Within OFR2, Mg5LaAg4 (P4/mmm) (remark: doubtful: it includes the strain energy of another functional's geometry) is found to have a formation energy of -0.2 eV per atom.
Within HSEsol, the neutral lanthanum self-interstitial in La2Pt6Pd2P (Cm) (supercell of 33 atoms) is found to have a density of states within about 0.4 eV of the Fermi level of 0.337 states/eV per atom.
the (11-20) Nb2WCN2 surface (P-6m2) (7.3 Å slab) was studied in PET-MAD-S 1.6 (machine-learned potential), where its surface energy equals 2.9 J/m².
Cadmium replacing tantalum in L12 TaRh3 (Pm-3m) (1/8 substitution) was studied in DFT (r2SCAN) (remark: doubtful), where its substitution energy equals 2.5 eV.
In2CuAu3Sn3 (P3m1) was studied in hybrid DFT (HSE06), where its theoretical band gap equals 0.0 eV.
Within HISS, the (11-20) MgSc2Pd4Sn surface (R-3m) (4.6 Å slab) is found to have a work function of 3.8 eV.
Within HSE12, Y2ScAlN4 (C2/m) is found to have a theoretical widest gap near the Fermi level of 1.619 eV and a theoretical gap between filled and empty levels of 1.619 eV.
Within hybrid DFT (HSE06), palladium replacing indium in zinc blende InP (F-43m) (1/16 substitution) (remark: doubtful: a hybrid seldom loses a moment, so this one has probably kept a false state from its start) is found to have a theoretical widest gap near the Fermi level of 0.720 eV, a theoretical gap between filled and empty levels of 0.000 eV, a net spin moment of the cell of 0.000 μB and a largest spin moment on one atom of 0.000 μB. In experiments on undoped InP (zinc blende, F-43m), the band gap is 1.34 eV (300 K).
Indium replacing gallium (4-fold site) in Ga4AlN3P2 (C2) (1/12 substitution) was studied in GW (G0W0@PBE), where its theoretical widest gap near the Fermi level equals 2.127 eV and its theoretical gap between filled and empty levels equals 2.127 eV.
the (10-11) Ti2Cr2C3 surface (R-3m) (12.7 Å slab) was studied in DFT (r2SCAN), where its density of states within about 0.2 eV of the Fermi level equals 0.580 states/eV per atom, its spin polarisation near the Fermi level equals 24.57 % and its largest spin moment on one atom equals 1.804 μB.
A neutral Ag-on-Ti antisite in K2Ag2TiS4 (C222) (36-atom cell) was studied in DFT (PBEsol) (remark: doubtful: the moment doesn't fit the electron count, so bands are partly filled on this k-mesh), where its net spin moment of the cell equals 2.778 μB and its largest spin moment on one atom equals 0.314 μB.
Within HISS, the (100) surface of Cs3Rb2I5 (C2/m) (22.9 Å film) is found to have an ionization energy of 5.8 eV.
Aluminum replacing germanium (next to 3 Ir) in Mg4IrRhGe2 (P-6m2) (1/8 substitution) was studied in DFT (r2SCAN), where its lattice constant a equals 4.271 Å, its lattice constant c equals 8.769 Å, its mean distance from the doped site to its 3 nearest neighbours equals 2.491 Å and its change in volume per atom equals 0.157 %.
Within hybrid DFT (HSE06), a neutral silicon-on-copper antisite defect (6-fold site) in CaCu6Si2 (P4/mmm) (36-atom supercell, elemental reference states) (remark: doubtful: it includes the strain energy of another functional's geometry) is found to have a formation energy of 0.1 eV.
Within DFT (r2SCAN), gallium replacing lead in tetragonal PbTiO3 (25% Ga doping) is found to have a net spin moment of the cell of 1 μB.
Within hybrid DFT (HSE06), the neutral xenon interstitial in BaCo2Ga9 (P6/mmm) (supercell of 24 atoms) is found to have a density of states within about 0.4 eV of the Fermi level of 0.202 states/eV per atom.
Within DFT (r2SCAN), a neutral copper-on-magnesium antisite defect in SrMgCu2 (P63/mmc) (supercell of 32 atoms) is found to have a density of states within about 0.4 eV of the Fermi level of 0.439 states/eV per atom.
Within DFT (r2SCAN), InSbS (Cm) is found to have an electron effective mass of 0.21 electron masses.
Mg2TaN3 (C2/c) was studied in DFT (PBEsol), where its lowest optical phonon at the zone centre (negative if imaginary) equals 118.8 cm⁻¹.
The (10-11) surface of ZrTa2Ir2Ga2 (R-3m) (11.1 Å film) was studied in DFT-LDA, where its density of states within about 0.2 eV of the Fermi level equals 0.759 states/eV per atom.
La8Ag6CuAu (I4/mmm) was studied in DFT (r2SCAN), where its density equals 7.703 g/cm³, its mean distance to the nearest neighbour equals 3.259 Å, its lattice constant a equals 5.356 Å, its lattice constant c equals 30.34 Å, its mean distance from Cu to its 8 nearest neighbours equals 3.221 Å and its mean distance from Au to its 8 nearest neighbours equals 3.221 Å.
Rb3K2LiBi2 (R-3m) was studied in rev-vdW-DF2, where its elastic constant C44 equals 2.33 GPa and its Poisson's ratio (Hill average) equals 0.296.
SrHfP2 (R3m) was studied in DFT-LDA, where its density of states within about 0.4 eV of the Fermi level equals 0.203 states/eV per atom.
K substituting for Rb in RbAuTe (P63/mmc) (1 in 8) was studied in DFT (r2SCAN), where its lattice constant a equals 4.731 Å, its lattice constant c equals 10.39 Å, its mean distance from the doped site to its 12 nearest neighbours equals 3.750 Å and its change in volume per atom equals -0.842 %.
wurtz-stannite MgCu2SiSe4 was studied in optB86b-vdW, where its theoretical widest gap near the Fermi level equals 0.909 eV and its theoretical gap between filled and empty levels equals 0.909 eV.
Within PET-OMAD-S (machine-learned potential), the neutral barium self-interstitial in Ba2Zn3Ga4Sn (P-4m2) (30-atom supercell, elemental reference states) is found to have a formation energy of 2.7 eV.
Within DFT (PBEsol), the (100) FrGaSSe surface (P-1) (11.1 Å slab) is found to have an ionization energy of 5.2 eV.
Within DFT (PBEsol), Ca2Al3 (Fdd2) is found to have a bulk modulus of 47 GPa.
A freestanding sheet of Sn4SSe7 (Cm) (1L) was studied in HSE03 (remark: doubtful), where its electron effective mass equals 0.32 electron masses.
Within hybrid DFT (HSE06), S substituting for Te in Y6RhTe2 (P31m) (1 in 6) is found to have a density of states within about 0.4 eV of the Fermi level of 0.767 states/eV per atom.
the (111) PdTl2Cl6 surface (Fm-3m) (11.2 Å slab) was studied in rSCAN, where its theoretical smallest direct gap equals 1.604 eV.
CsRbCd2SbAs (Imm2) was studied in DFT (PBEsol), where its volume equals 32 Å³ per atom.